With r²SCAN, we obtain for PuRuAsH<sub>2</sub> (#63) a unscreened plasma energy of free electrons of 2.55 eV, a least unscreened plasma energy over polarisations of 1.33 eV, a lowest plasmon of 18.25 eV, a sunlight absorbed by an opaque piece of 51 %, a daylight through a 10 nm film of 32 % and a width of hyperbolic range of 0.00 eV.

With r²SCAN, we obtain for La<sub>2</sub>Pt<sub>6</sub>AlGe (#12) a formation energy of -1.00 eV/atom.

With r²SCAN, we obtain for Ca<sub>2</sub>LaPt<sub>9</sub> (#166) a states at the Fermi level of 0.59 per eV per atom.

Calculations on CPO<sub>2</sub>NF<sub>2</sub> (#82) with r2SCAN+SOC yield a valence spin splitting of 0.00 meV and a conduction spin splitting of 0.00 meV.